First-principles data

O in place of one Si atom 2.5 Å below the Ni/Si-terminated NiSi(111) surface, axes b < a < c, O relaxes off the site | BEEF-vdW on rescaled rev-vdW-DF2 geometries (remark: the same calculation in rev-vdW-DF2 missed its lab check on pure metals; a whole plane shifted sideways, so it may depend on the slab's size; metastable, as the impurity lies over 1 eV lower away from the site) | substitutional formation energy E_f (μ_O from gaseous H2O minus H2, μ_Si from bulk solid Si): 2.82 eV
P substituting for one Al atom at a depth of 2.1 Å in Al/Ru-terminated RuAl(110) | r2SCAN+rVV10 on rescaled rev-vdW-DF2 geometries (remark: the same calculation in rev-vdW-DF2 missed its lab check on pure metals; the slab may have a lower magnetic state) | E_form(P_Al) with respect to PH3(g) − 3/2 H2(g) and solid Al: -0.30 eV | segregation energy E_seg with respect to the same type of site at a depth of 4.2 Å (negative if this site is favoured): 0.01 eV